DFT results

When Al4 C7 P1 Ti12 (space group P-3m1) (intermediate defect pair) is calculated with r²SCAN, the d_min(P–P) is 4.633 Å.
When In3 P1 Si3 Te8 (space group P1) (intermediate defect pair) is calculated with r2SCAN+D3(BJ), the d_min(P–P) is 4.244 Å.
We ran r²SCAN on La3Co3Ni3As5P (space group P2) (far pair) and found that its d_min(P–P) is 5.785 Å.